{"formula": "BaGeMg", "sg": "P4/nmm", "xc": "LDA", "remark": "doubtful: it includes the strain energy of another functional's geometry", "energy of formation [eV/atom]": -0.6}
{"formula": "AgCuN2O4", "sg": "Cm", "xc": "PBE", "energy of formation [eV/atom]": -0.2}
{"formula": "ilmenite-type O3SnZn", "xc": "PBE", "energy of formation [eV/atom]": -1.5}
{"formula": "ordered PbS0.5Te0.5", "sg": "P4/mmm", "xc": "PBE", "remark": "doubtful: it includes the strain energy of another functional's geometry", "energy of formation [eV/atom]": -0.4}
{"formula": "HfLi2MoO6", "sg": "R3", "xc": "PBEsol", "energy of formation [eV/atom]": -2.6}
{"formula": "Al2B6Ni", "sg": "R-3m", "xc": "r²SCAN", "energy of formation [eV/atom]": 0.0}
{"formula": "InLi", "sg": "Fd-3m", "xc": "PBEsol", "energy of formation [eV/atom]": -0.3}
{"formula": "V3ReS6Se2", "sg": "P3m1", "xc": "vdW-DF-cx", "remark": "doubtful: it includes the strain energy of another functional's geometry", "energy of formation [eV/atom]": -0.8}
{"formula": "Pb3S2Se2Sr", "sg": "R-3m", "xc": "PET-OMAD-S (machine-learned potential)", "energy of formation [eV/atom]": -0.9}
{"formula": "C2Mo3", "sg": "Pnma", "xc": "MACE-MPA-0 (machine-learned potential)", "energy of formation [eV/atom]": 0.0, "expt.": "C2Mo3 (phase not stated): formation enthalpy -0.133 eV/atom"}
{"formula": "Co2Nd3Si3", "sg": "Cmcm", "xc": "PBE", "energy of formation [eV/atom]": -0.6}
{"formula": "CoKMo2O8", "sg": "C2/m", "xc": "PBE+U", "energy of formation [eV/atom]": -1.9}
{"formula": "AlO3Sc", "sg": "I4/mcm", "xc": "revPBE", "remark": "doubtful: it includes the strain energy of another functional's geometry", "energy of formation [eV/atom]": -2.9}
{"formula": "Sb3B5N8", "sg": "P3m1", "xc": "LDA", "remark": "doubtful: it includes the strain energy of another functional's geometry", "energy of formation [eV/atom]": 0.0}
{"formula": "Sb2Te", "sg": "P4/nmm", "xc": "PBE+D3(BJ)", "energy of formation [eV/atom]": 0.1}
{"formula": "Co7Ge6Ti4", "sg": "Im-3m", "xc": "PBEsol", "energy of formation [eV/atom]": -0.6}
{"formula": "TiZrO4", "sg": "P4/nbm", "xc": "PBE", "energy of formation [eV/atom]": -3.2, "expt.": "TiZrO4 (Pbcn): formation enthalpy -2024.1 kJ/mol (298 K)"}
{"formula": "ClCsI2Sn", "sg": "Pmmm", "xc": "revPBE", "energy of formation [eV/atom]": -1.1}
{"formula": "Hf3S5Se", "sg": "P3m1", "xc": "PET-OMAD-S+D3(BJ) (machine-learned potential)", "energy of formation [eV/atom]": -1.6}
{"formula": "C3PbSn2", "sg": "P3m1", "xc": "PET-OMat-S (machine-learned potential)", "energy of formation [eV/atom]": 1.0}
{"formula": "CoNiRu2Si8", "sg": "R3m", "xc": "r²SCAN", "remark": "doubtful: it includes the strain energy of another functional's geometry", "energy of formation [eV/atom]": -0.3}
{"formula": "CuGa2O4", "sg": "Fd-3m", "xc": "revPBE", "remark": "not the ground state; doubtful: it includes the strain energy of another functional's geometry", "energy of formation [eV/atom]": -1.3, "expt.": "formation enthalpy -1228 kJ/mol (298 K)"}
{"formula": "Si3Ge5", "sg": "P-43m", "xc": "PET-OMat-S (machine-learned potential)", "energy of formation [eV/atom]": 0.0}
{"formula": "AlAsGaN", "sg": "R3m", "xc": "MACE-MPA-0 (machine-learned potential)", "energy of formation [eV/atom]": -0.3}
{"formula": "PdS6Ta2", "sg": "C2/m", "xc": "LDA", "remark": "doubtful: it includes the strain energy of another functional's geometry", "energy of formation [eV/atom]": -1.0}
{"formula": "ScGa2AlN4", "sg": "P-42m", "xc": "PBEsol", "energy of formation [eV/atom]": -1.0}
{"formula": "cubic BaCl2", "xc": "r²SCAN+rVV10", "remark": "doubtful: it includes the strain energy of another functional's geometry", "energy of formation [eV/atom]": -3.0, "expt.": "BaCl2 (Pnma): formation enthalpy -858.6 kJ/mol"}
{"formula": "As2NbO10Ta", "sg": "Pm", "xc": "PBE", "energy of formation [eV/atom]": -1.8}
{"formula": "O6RuSr2Ti", "sg": "I4/m", "xc": "PBEsol", "remark": "doubtful: it includes the strain energy of another functional's geometry", "energy of formation [eV/atom]": -2.6}
{"formula": "ordered ZnS0.5Se0.5", "sg": "P3m1", "case": "P3m1 order with 38% unlike pairs", "xc": "PBE", "energy of formation [eV/atom]": -0.7}
{"formula": "C5PbSi5Sn", "sg": "P3m1", "xc": "LDA", "remark": "doubtful: it includes the strain energy of another functional's geometry", "energy of formation [eV/atom]": 0.2}
{"formula": "Al5Co2IrMnPt", "sg": "Pm", "xc": "LDA", "remark": "doubtful: it includes the strain energy of another functional's geometry", "energy of formation [eV/atom]": -0.7}